Computed values

Crystal & Symmetry & System & Functional & Remark & Result \\
\hline
M'-type lutetium tantalate & - & - & r2SCAN meta-GGA & - & calculated energy band gap 4.55 eV \\
Hf3S4SeTe & Cm & - & rev-vdW-DF2 & - & calculated E$_{gap}$ (HOMO-LUMO) 0.150 eV \\
TaZn2 & P63/mmc & - & MVS & - & electronic DOS in a window of about ±0.4 eV centered on the Fermi energy 0.500 states/eV per atom \\
A15 Nb$_3$Au & - & - & N12-SX & - & electronic DOS in a window of about ±0.4 eV centered on the Fermi energy 0.919 states/eV per atom \\
yttrium scandium aluminum nitride YSc$_5$AlN$_7$ & Cm, no. 8 & neutral scandium vacancy (site 3 of 5), supercell size: 42 atoms, reference: pure elements & HSE06 hybrid DFT & doubtful: it includes the strain energy of another functional's geometry & defect formation energy 10.96 eV \\
Zr$_3$In intermetallic & I4/mmm, no. 139 & neutral antisite indium on the zirconium sublattice (site 1 of 2), calculated in a cell of 36 atoms & HSE06 hybrid DFT & - & electronic DOS in a window of about ±0.4 eV centered on the Fermi energy 0.707 states/eV per atom \\
Ga$_2$Al$_2$As$_3$Sb & P3m1, no. 156 & neutral antisite antimony on the arsenic sublattice (next to 1 Al and 3 Ga), calculated in a cell of 32 atoms & LAK & - & calculated largest gap near E$_F$ 0.707 eV; calculated E$_{gap}$ (HOMO-LUMO) 0.707 eV \\
HfCl$_2$Br$_2$ & P2/c, no. 13 & selenium incorporated on the bromine sublattice, 1-in-12 replacement & rVV10 & - & total spin moment per cell 1 μ_B; largest local spin magnetic moment μ$_{spin}$ 0.527 μ_B \\
Mg$_4$SnTe$_4$Se & Cm, no. 8 & - & r2SCAN meta-GGA & - & mean atomic volume 33.9 Å^3/atom \\
TaNb$_2$MoW$_2$ intermetallic & C2/m, no. 12 & - & GGA-PBEsol & - & mean atomic volume 16.4 Å^3/atom \\
Sn2STe & Pmc21 & - & r2SCAN meta-GGA & - & ΔH$_f$ -0.34 eV atom⁻¹ \\
Lu$_4$Te$_2$SeS & P2/m, no. 10 & - & PET-OMAD-S (machine-learned potential) & - & θ$_D$ from elastic constants 194.9 K \\
Ga$_2$STe$_2$ & Imm2, no. 44 & (100) face, film thickness 12.3 Å & GGA-PBEsol & - & EA 4.09 eV \\
CuAl$_3$ intermetallic & R$\bar{3}$m, no. 166 & (11$\bar{2}$0) face, film thickness 4.2 Å & MS-B86bl & - & workfunction 4.28 eV \\
Ti$_2$WCu intermetallic & P4/mmm, no. 123 & neutral tungsten vacancy, calculated in a cell of 32 atoms & HSE06 hybrid DFT & - & electronic DOS in a window of about ±0.4 eV centered on the Fermi energy 0.800 states/eV per atom \\
Fe$_9$Al$_2$Ga intermetallic & P$\bar{3}$m1, no. 164 & - & r2SCAN meta-GGA & - & incompressibility 169 GPa \\